First-principles data

## Ce3HfO8 in Pm-3m, (111) surface
r²SCAN results
ionization energy: 6.52 eV

## Sb2B4O8(C2O4) in C2/c, No. 15
r2SCAN+rVV10 results
ΔEf: -1.89 eV/atom

## CdTe in Pbca, No. 61
r²SCAN results
total magnetic moment per atom: 0.00 μB/atom

## KNiC13NF4 in P1, No. 1
HSE results
theoretical Eg^dir: 0.31 eV

## BaCoGaN2 in P1, No. 1
r²SCAN results
ΔEf: -0.50 eV/atom

## Zn2Ru2O5 in C2/m, No. 12
r²SCAN results
total magnetic moment per atom: 0.00 μB/atom

## Cu2AgP2 in P1
r2SCAN+rVV10 results
calculated density: 6.41 g/cm3
E_compound − E_competing phases: 62 meV/atom
cohesive energy of the solid: 3.76 eV/atom
density of states at the Fermi level: 0.20 per eV per atom

## HfSnMoTe6 in P1, No. 1
PET-MAD, harmonic, on a structure that the potential relaxed and DFT didn't results
lowest zone-center optical phonon frequency (MLIP, imaginary shown as negative): 1 cm-1
maximum phonon frequency at Γ from a machine-learned interatomic potential (no NAC): 287 cm-1
phonon ω_min over cell-doubling q (ML potential, < 0 if imaginary): -1 cm-1
highest phonon wavenumber calculated with a machine-learning force field: 287 cm-1